Task: estimate the GW (G0W0@HSE06) result for ordered AlTe0.5Se0.5 (P6_3mc, hexagonal).
Answer: calculated smallest direct gap 2.871 eV

Q: What does r²SCAN give for ScC2 (C2/m)?
A: The bulk modulus is 128 GPa.

Task: estimate the HSE06 result for Sc4Ni3In (R-3m) (on the lattice of Sc4Pd3In).
Answer: bulk modulus 65 GPa

Q: What does GFN1-xTB (tight binding) give for ordered Hf0.25Ti0.75Se2 (C2/m, monoclinic) (at a pressure of 2 GPa) (remark: doubtful: it relaxed to a cell whose proportions differ from the given one's by over 8%)?
A: The density of states within about 0.4 eV of the Fermi level is 1.614 states/eV per atom.

Task: estimate the r²SCAN result for Ag8In3Sb (R3m, rhombohedral).
Answer: density 9.098 g/cm³, mean distance to the nearest neighbour 2.929 Å and mean distance from the Sb site to its 16 nearest neighbours 3.300 Å

Task: estimate the PBEsol result for BaNbP2O8 (P-3m1) (remark: doubtful: a missing or small moment may come from starting with too little spin, or none).
Answer: density of states within about 0.4 eV of the Fermi level 0.361 states/eV per atom

Task: estimate the PBEsol result for Ga3Al2N3P2 (Cm, monoclinic).
Answer: volume 14.1 Å³ per atom

Q: What does PBEsol give for ordered MgSe0.2Te0.8 (I-4, tetragonal)?
A: The density is 3.712 g/cm³, the mean distance to the nearest neighbour is 2.685 Å, the lattice constant a is 10.02 Å, the lattice constant c is 6.337 Å and the mean distance from the Mg site to its 4 nearest neighbours is 2.746 Å.

Q: What does r2SCAN+D4 give for GaBN2 (P-6m2, hexagonal) (at a pressure of 3 GPa)?
A: The mean electron mass is 0.47 electron masses.

Task: estimate the LDA result for ordered SrTe0.75S0.25 (Pm-3m, cubic) (uniaxial strain ∥ [001]: +2%, transverse dimensions constant).
Answer: energy relative to the unstrained cell 3.442 meV/atom and uniaxial stress, positive in tension 1.827 GPa

Q: What does PBEsol give for ZrNb2Si2C5 (P3m1, trigonal)?
A: The energy of formation is 0.08 eV per atom.

Q: What does GFN1-xTB (tight binding) give for titanium triselenide (Cmcm, orthorhombic) (at a pressure of 1 GPa)?
A: The calculated band gap is 0.00 eV.

Task: estimate the RS-DDH result for M'-type lutetium tantalate (+1.5% equibiaxial strain in (010)).
Answer: calculated band gap 6.03 eV

Task: estimate the EAM (force field) result for CoPt3 (Pm-3m, cubic).
Answer: bulk modulus 283 GPa

Q: What does CHGNet 0.3.0 (machine-learned potential) give for PdPt3In4 (Im-3m) (+0.75% uniaxial strain along [110])?
A: The volume is 18.1 Å³ per atom.

Task: estimate the TASK result for Ba3MgTa2O9 (P-3m1).
Answer: calculated smallest direct gap 4.718 eV